DFT results

With r2SCAN, we obtain for ZnGa3AsTe4 [P1] a mass density of 5.495 g/cm³, a mean nearest-neighbor separation of 2.536 angstrom, a lattice parameter a of 7.241 angstrom, a b of 7.252 angstrom, a unit-cell edge length c of 11.09 angstrom and an average distance from the Ga site to its 4 nearest neighbors of 2.603 angstrom.
With r2SCAN, we obtain for diamond-cubic Ge [Fd-3m] a mass density of 5.276 g/cm³, a mean nearest-neighbor separation of 2.458 angstrom, a lattice parameter a of 5.676 angstrom and an average distance from the Ge site to its 4 nearest neighbors of 2.458 angstrom. Experiment gives Ge (Fd-3m) a density of 5.323 g/cm³ (cubic, 298 K) and a = 5.65 Å (experimental reference value).
Calculations on Na6PNbS8 [P-4m2] with HSE06 yield a mass density of 1.332 g/cm³, a mean nearest-neighbor separation of 2.394 angstrom, a lattice parameter a of 9.704 angstrom, a unit-cell edge length c of 6.863 angstrom and an average Na-site bond length (first coordination sphere) of 2.964 angstrom.
With HSE06, we obtain for BeHgGe2P4 [Ama2] a mass density of 5.037 g/cm³, a mean nearest-neighbor separation of 2.285 angstrom, a lattice parameter a of 7.675 angstrom, a b of 7.689 angstrom and a unit-cell edge length c of 10.70 angstrom.
With r2SCAN, we obtain for ZrNi2In5 [I4/mmm] a mass density of 8.672 g/cm³, a mean nearest-neighbor separation of 2.734 angstrom, a lattice parameter a of 4.343 angstrom, a unit-cell edge length c of 15.89 angstrom and an average In-site bond length (first coordination sphere) of 3.041 angstrom.
Calculations on Al4N3As [Cm] with r2SCAN yield a mass density of 3.592 g/cm³, a mean nearest-neighbor separation of 1.969 angstrom, a lattice parameter a of 12.17 angstrom, a b of 3.327 angstrom, a unit-cell edge length c of 5.755 angstrom and a β (conventional cell) of 116.8 degrees.
With r2SCAN, we obtain for CoZr4N5 [I4/m] (spins alternating (101) planes) a mass density of 7.024 g/cm³ and a mean nearest-neighbor separation of 2.231 angstrom.
With r2SCAN+D3(BJ), we obtain for simple cubic As a mass density of 6.432 g/cm³, a mean nearest-neighbor separation of 2.684 angstrom, a lattice parameter a of 2.684 angstrom and an average As-site bond length (first coordination sphere) of 2.684 angstrom. In the lab, As (grey, R-3m) shows a density of 5.78 g/cm³ (293 K).
With r2SCAN, we obtain for LaMnO3 [C2/m] (remark: not the ground state) a mass density of 6.616 g/cm³, a mean nearest-neighbor separation of 1.992 angstrom, a lattice parameter a of 9.540 angstrom, a b of 5.474 angstrom, a unit-cell edge length c of 5.577 angstrom and a β (conventional cell) of 123.5 degrees. Experimentally, LaMnO3 (phase not stated) has a density of 6600 kg/m³ (298 K, theoretical density from lattice constants).
Calculations on SrAu2Ga2 [Fddd] with r2SCAN yield a mass density of 9.055 g/cm³, a mean nearest-neighbor separation of 2.701 angstrom, a b of 11.20 angstrom and an average distance from the Au site to its 4 nearest neighbors of 2.583 angstrom.
Calculations on HfSn2S5Se [Cm] with r2SCAN+rVV10 yield a mass density of 5.144 g/cm³, a mean nearest-neighbor separation of 2.564 angstrom, a lattice parameter a of 13.70 angstrom, a b of 3.670 angstrom, a unit-cell edge length c of 8.713 angstrom and a β (conventional cell) of 105.1 degrees.
With r2SCAN+rVV10, we obtain for Nb2Sn3S2Se8 [P3m1] a mass density of 5.683 g/cm³, a mean nearest-neighbor separation of 2.633 angstrom, a lattice parameter a of 3.678 angstrom, a unit-cell edge length c of 30.88 angstrom and an average distance from the Nb site to its 6 nearest neighbors of 2.613 angstrom.
With HSE06, we obtain for AgIn4I5 [R-3m] a mass density of 5.002 g/cm³, a mean nearest-neighbor separation of 3.390 angstrom, a lattice parameter a of 4.768 angstrom, a unit-cell edge length c of 60.78 angstrom and an average distance from the Ag site to its 6 nearest neighbors of 3.168 angstrom.
With r2SCAN, we obtain for BaPtIrSi2 [I-4m2] a mass density of 9.103 g/cm³, a mean nearest-neighbor separation of 2.612 angstrom, a lattice parameter a of 4.044 angstrom, a unit-cell edge length c of 12.96 angstrom and an average distance from the Si site to its 4 nearest neighbors of 2.401 angstrom.
Calculations on VW2AlC2 [P63/mmc] with r2SCAN yield a mass density of 11.01 g/cm³, a mean nearest-neighbor separation of 2.217 angstrom, a lattice parameter a of 2.960 angstrom, a unit-cell edge length c of 18.67 angstrom and an average distance from the V site to its 6 nearest neighbors of 2.097 angstrom.
With r2SCAN, we obtain for CaYPd5AsP [P4mm] a mass density of 8.172 g/cm³, a mean nearest-neighbor separation of 2.589 angstrom, a lattice parameter a of 4.214 angstrom, a unit-cell edge length c of 8.777 angstrom and an average distance from the Ca site to its 12 nearest neighbors of 2.956 angstrom.
Calculations on CaSbAsO6 [P-31m] with r2SCAN yield a mass density of 4.907 g/cm³, a mean nearest-neighbor separation of 1.971 angstrom, a lattice parameter a of 5.050 angstrom, a unit-cell edge length c of 10.20 angstrom and an average distance from the Ca site to its 6 nearest neighbors of 2.392 angstrom.
With PBEsol, we obtain for L12 FePd3 (-0.8% uniaxial strain along [110]) a mass density of 11.11 g/cm³, a mean nearest-neighbor separation of 2.688 angstrom, a shortest Pd–neighbor distance in the first coordination shell of 2.688 angstrom, a longest center-to-vertex distance in the Pd coordination polyhedron of 2.711 angstrom and a ⟨ε_⊥⟩ of 0.246 %.
With PBEsol, we obtain for LaMn2GeSi [I4mm] (spins alternating (100) planes) a mass density of 6.673 g/cm³ and a mean nearest-neighbor separation of 2.555 angstrom.
Calculations on WMoS4 [P-6m2] (P-6m2 order with 50% unlike pairs) with HSE06+D3 yield a mass density of 6.351 g/cm³, a mean nearest-neighbor separation of 2.384 angstrom, a lattice parameter a of 6.280 angstrom and a unit-cell edge length c of 12.49 angstrom.
With r2SCAN, we obtain for LiGa2PSe2 [I-4m2] a mass density of 4.196 g/cm³, a mean nearest-neighbor separation of 2.410 angstrom, a lattice parameter a of 3.893 angstrom, a unit-cell edge length c of 17.51 angstrom and an average distance from the Li site to its 4 nearest neighbors of 2.510 angstrom.
Calculations on HfZrSbAs [P63mc] with r2SCAN yield a mass density of 8.787 g/cm³ and a mean nearest-neighbor separation of 2.735 angstrom.
With r2SCAN, we obtain for V2GaSi [P63/mmc] a mass density of 5.537 g/cm³, a mean nearest-neighbor separation of 2.420 angstrom, a lattice parameter a of 3.313 angstrom, a unit-cell edge length c of 12.60 angstrom and an average distance from the Si site to its 6 nearest neighbors of 2.358 angstrom.
With rev-vdW-DF2, we obtain for AlCl3 [R-3] a mass density of 2.516 g/cm³, a mean nearest-neighbor separation of 2.332 angstrom, a lattice parameter a of 5.932 angstrom, a unit-cell edge length c of 17.33 angstrom and an average distance from the Al site to its 6 nearest neighbors of 2.332 angstrom. Measurements on AlCl3 (hexagonal) find a density of 2.44 g/cm³ (298 K).
Calculations on Zr2MnIr2NiAl2 [P-4m2] with PBEsol yield a mass density of 10.34 g/cm³, a mean nearest-neighbor separation of 2.668 angstrom, a lattice parameter a of 4.364 angstrom, a unit-cell edge length c of 6.193 angstrom and an average distance from the Zr site to its 8 nearest neighbors of 2.676 angstrom.
With r2SCAN, we obtain for RuNiAl2 [P4/mmm] a mass density of 7.051 g/cm³, a mean nearest-neighbor separation of 2.539 angstrom, a lattice parameter a of 2.978 angstrom, a unit-cell edge length c of 5.674 angstrom and an average distance from the Ru site to its 8 nearest neighbors of 2.539 angstrom.
With r2SCAN, we obtain for LuSc5SiSe3S2 [Cm] a mass density of 5.042 g/cm³, a mean nearest-neighbor separation of 2.655 angstrom, a lattice parameter a of 6.616 angstrom, a b of 11.46 angstrom, a unit-cell edge length c of 6.709 angstrom and a β (conventional cell) of 109.3 degrees.
Calculations on SrCaFeGeO6 [P42/mmc] with PBEsol yield a mass density of 5.397 g/cm³, a mean nearest-neighbor separation of 2.043 angstrom, a lattice parameter a of 5.356 angstrom and a unit-cell edge length c of 7.555 angstrom.
With HSE06, we obtain for AgCd2AlS4 [C2] a mass density of 4.332 g/cm³ and a mean nearest-neighbor separation of 2.373 angstrom.
Calculations on LaCoC2 [P4/nmm] with r2SCAN yield a mass density of 7.122 g/cm³, a mean nearest-neighbor separation of 1.888 angstrom, a lattice parameter a of 3.755 angstrom, a unit-cell edge length c of 7.339 angstrom and an average distance from the La site to its 5 nearest neighbors of 2.657 angstrom.
With r2SCAN+rVV10, we obtain for Zr5Se6Te4 [P-3m1] a mass density of 5.758 g/cm³, a mean nearest-neighbor separation of 2.762 angstrom, a lattice parameter a of 3.858 angstrom, a unit-cell edge length c of 32.22 angstrom and an average distance from the Zr site to its 6 nearest neighbors of 2.777 angstrom.
Calculations on Ag5Ni3 [P2/m] with r2SCAN yield a mass density of 10.15 g/cm³, a mean nearest-neighbor separation of 2.558 angstrom, a lattice parameter a of 6.924 angstrom, a b of 2.764 angstrom, a unit-cell edge length c of 6.984 angstrom and a β (conventional cell) of 118.8 degrees.